{"compound": "MnFe2Pt3", "space_group": "P4/mmm", "method": "PBE", "remark": "doubtful", "magnetization M [μ_B/atom]": 1.8}